AgCuF3 (space group Pnma)
functional: WC
remark: doubtful: it includes the strain energy of another functional's geometry
heat of formation: -1.31 eV/atom